* potassium cobalt selenide KCoSe2 (space group C2/c): PBE (remark: not the ground state; doubtful: it includes the strain energy of another functional's geometry) heat of formation -0.57 eV atom⁻¹
* orthorhombic MgSiN2: PET-OMat-S+D3(BJ) (machine-learned potential) heat of formation -1.36 eV atom⁻¹